First-principles data

Compound  Symmetry  System  Method  Calculated band gap [eV]
SnGeSi8  Imm2  -  hybrid DFT (HSE06)  0.83
W4Al3  I4/mmm  on the lattice of V4Al3  DFT (r2SCAN)  0.00
Pd5PbAs  P4/mmm  at the lattice parameters of Pd5PbP  hybrid DFT (HSE06)  0.00
Hf2VSe4Te2  P3m1  at the lattice parameters of Mo2VSe4Te2  PBEsol+DMFT  0.00
PbAl2ZrO6  R32  -  GW (G0W0@PBE)  3.76
WVSSe3  P3m1  -  TM  0.00
B6P5As  Cm  -  DFT (LDA)  1.10
RbUO3Cl  P2_1/m  under uniaxial strain of +3% in the [100] direction  hybrid DFT (HSE06)  3.82
KYHfTiO6  F-43m  at 8 GPa  hybrid DFT (HSE06)  3.90
FeCuSi  Cmcm  -  DFT (LDA)  0.00
SrNiYTaO6  F-43m  -  SCAN+rVV10  1.99
C4H12Br4FeAs  F-43m  under an applied pressure of 3 GPa  HSE06+D3  2.84
TiNb4Mo  F-43m  -  hybrid DFT (HSE06)  0.00
Ba2PtNi3  R-3m  under uniaxial strain of -1% in the [0001] direction  hybrid DFT (HSE06)  0.00
GaAl4Sb2As3  I-4m2  -  DSH  1.48
Ti6Ge2Ta  P-62m  -  DFT (PBEsol)  0.00